Simulation summary

Experimentally, MnO (manganosite, Fm-3m) has a band gap of 3.6 eV. monoclinic MnO (space group P2_1/c, #14) was studied in r²SCAN+U, where its calculated bandgap equals 1.0 eV.

a (211)-oriented cubic K4NbB3N6 surface (space group Im-3m, #229) was studied in r2SCAN, where its surface energy σ equals 0.2 J/m2.